First-principles data

## orthorhombic KCuO in Cmcm, no. 63
HSE06 hybrid DFT results
calculated minimum vertical gap between the valence and conduction bands: 2.56 eV
mass per unit volume: 2.98 g/cc
energy relative to competing phases: 17 meV/atom
experiment: KCuO (KAgO type, I-4m2): density = 3.32 g/cm³ (X-ray density)

## tetragonal Y4Se5 in I4/m, no. 87
r2SCAN meta-GGA results
volume per atom: 26.1 Å3/atom

## FeSi in Pm-3m, (211) surface, no spin
DFT (PBEsol) results
E_surf: 2.44 J/m^2

## trigonal HfAl4C4 in P3m1, no. 156
HSE06 hybrid DFT results
calculated band gap Eg: 0.00 eV

## D011 nickel trialuminide
r2SCAN meta-GGA results
shear modulus μ: 74 GPa
elastic modulus: 185 GPa
experiment: Young's modulus = 138 GPa (single crystal, whisker, along its axis, median)

## rhombohedral BO (boron monoxide) in R-3m, no. 166
rev-vdW-DF2 results
mass per unit volume: 1.75 g/cc
energy relative to competing phases: 268 meV/atom

## orthorhombic HfGeSe3 in Pnma, no. 62
r2SCAN+rVV10 results
volume per atom: 26.0 Å3/atom

## Na2CdOsN4 in I-42m
HSE06 hybrid DFT results
calculated minimum vertical gap between the valence and conduction bands: 2.21 eV

## orthorhombic Ni(BF4)F in Pnma, no. 62, (101)-oriented surface
r2SCAN+U+rVV10 results
E_surf: 0.48 J/m^2

## tetragonal Ti4PdZnGa10 in P4/mmm, no. 123
r2SCAN meta-GGA results
formation energy per atom: -0.44 eV atom⁻¹

## hexagonal HfNbGe in P6_3/mmc, no. 194
r2SCAN meta-GGA results
mass per unit volume: 10.71 g/cc
energy relative to competing phases: 246 meV/atom
cohesive energy of the solid: 6.01 eV atom⁻¹
total DOS at the Fermi energy: 0.66 per eV per atom

## monoclinic In2Ti5O12 in C2/m, no. 12
r2SCAN meta-GGA results
formation energy per atom: -2.89 eV atom⁻¹

## orthorhombic Er2RhSi3 in C222_1, no. 20
r2SCAN+rVV10 results
remark: 4f moments left out
net spin moment: 0.00 Bohr magnetons per atom

## alpha-Hg2Te2O7
HSE06 hybrid DFT results
calculated band gap Eg: 3.06 eV

## monoclinic Hf3CoIrCuInSb2 in Pm, no. 6
r2SCAN meta-GGA results
volume per atom: 18.4 Å3/atom

## orthorhombic In2GeS4 in Imma, no. 74
r2SCAN+rVV10 results
bulk modulus K: 70 GPa